Formula & Space group & Theory & V/N [Å^3/atom] \\
\hline
NpMoO$_{4}$(OH)$_{2}$ & P-1 & r²SCAN+U & 11.3 \\
NbCo2B2 & P21/m & r2SCAN meta-GGA & 9.6 \\
Eu-Al compound EuAl$_{2}$ & Fd-3m & r2SCAN meta-GGA & 21.7 \\
K$_{3}$TaPo$_{2}$Se$_{2}$ & Fmm2 & r²SCAN+rVV10 & 36.4 \\
potassium sodium phosphide KNa$_{2}$P & Pmmn & r²SCAN+rVV10 & 27.4 \\
GaAl2CrS6 & C2/c & r2SCAN meta-GGA & 19.1 \\
palladium platinum silver antimonide PdPtAgSb & F-43m & r2SCAN meta-GGA & 17.3 \\
La2Pt3AgZn4 & P-4m2 & r2SCAN meta-GGA & 19.6 \\
Ca3Bi4 & Cmcm & r²SCAN+rVV10 & 31.9 \\
Mg-Zr-In compound MgZrIn & Amm2 & r2SCAN meta-GGA & 21.8 \\
K$_{3}$PaGe$_{2}$Te$_{6}$ & C2/m & r²SCAN+rVV10 & 33.9 \\
Tl5Sb2Br12 & C2/m & r²SCAN+rVV10 & 34.1 \\
radium americium iridium oxide Ra$_{2}$AmIrO$_{6}$ & Fm-3m & r2SCAN meta-GGA & 15.4 \\
Cs$_{2}$Sb$_{2}$Se$_{5}$ & P-1 & r²SCAN+rVV10 & 35.4 \\
calcium copper magnesium fluoride CaCuMgF$_{6}$ & P-31c & r2SCAN meta-GGA & 12.7 \\
zirconium zinc silicide Zr$_{2}$ZnSi & P2$_{1}$/m & r2SCAN meta-GGA & 18.4 \\